First-principles data

## low-density amorphous InGaZnO4 (4.75 g/cm³), O atom (bonded to 1 In and 3 Zn; 3.31 Å from the defect) at interstitial H (charge -1; as H on metal; nearest metals Ga at 1.6 Å, In at 2.3 Å, Zn at 2.7 Å, Ga at 3.0 Å and Ga at 3.0 Å)
r²SCAN results
remark: such values missed their lab check; a learned potential made the glass; usually not the lowest form at this charge; includes a lasting rearrangement of the glass
quadrupole coupling C_Q of ¹⁷O: 2.98 MHz
field-gradient asymmetry η: 0.22